First-principles data

| Compound | Space group | System | Functional | Remark | Highest optical phonon frequency at Γ [cm-1] |
|---|---|---|---|---|---|
| Mo4InGeC2 | P-6m2 | - | PET-MAD-S 1.6 (machine-learned potential) | without LO-TO splitting | 578 |
| Ca2Au3Ga | Cm | - | PET-OMat-S (machine-learned potential) | without LO-TO splitting | 197 |
| Mg2Zn2S3Se | Pm | +1.6% uniaxial strain along [010] | GGA-PBEsol | without LO-TO splitting | 353 |
| AgScSiSe₄ | I4̄ | - | r²SCAN | without LO-TO splitting | 414 |
| YScGe₂O₇ | C2 | (001)-plane biaxial strain: -2.4% | r²SCAN | without LO-TO splitting | 942 |
| Mo₂W₅ | R3̄m | - | GGA-PBEsol | without LO-TO splitting | 231 |
| ScFe | Pm-3m | - | GGA-PBEsol | without LO-TO splitting | 243 |
| CaAu₂In | P4/mmm | - | PET-OMAD-S (machine-learned potential) | without LO-TO splitting | 200 |